Simulation summary

| compound | space group | method | result |
|---|---|---|---|
| IrVSi | Pnma | r²SCAN | V/N 14 Å³/atom |
| LiPO3 (lithium metaphosphate) | Ama2 | r²SCAN | ion-clamped dielectric constant 2.10 |
| Ti2CoCsO6 | P-31m | the Bethe-Salpeter equation (on r2SCAN's bands) | BSE-calculated electron–hole binding energy of the lowest-lying spin-singlet exciton 1.898 eV; splitting between the lowest singlet and the lowest bright exciton 1074 meV; energy of the first non-dark singlet exciton relative to the lowest singlet 1074 meV; first bright exciton's total oscillator strength 0.75 per nm³; polarization-maximized oscillator strength of the lowest bright excitonic transition 1.1 per nm³; singlet–triplet exchange splitting of the lowest exciton 655.1 meV |
| MgPt | Pm-3m | r²SCAN | density ρ 11.81 g/cm³; decomposition energy ΔE_d (compound minus competing phases) 31 meV per atom; cohesion energy 4.58 eV/atom; DOS at the Fermi level 0.45 per eV per atom |
| NiErSi2 | Cmcm | r2SCAN+rVV10, from the Fermi surface | mean plasma frequency 4.77 eV |
| Bi2SrO6 | P-31m | HSE06 | computed minimum direct band gap 3.05 eV; density ρ 6.97 g/cm³; decomposition energy ΔE_d (compound minus competing phases) 24 meV per atom |
| IrRh3Sr2 | R-3m | r²SCAN | V/N 19 Å³/atom |
| Tl3YF6 | Fm-3m | HSE06 | net magnetic moment μ 0.0 μ_B/atom |